DFT results

orthorhombic Mo3NbS8 in #44
functional: r2SCAN+D3(BJ)
electronic density of states near the Fermi level (within about 0.4 eV): 0.269 states/eV per atom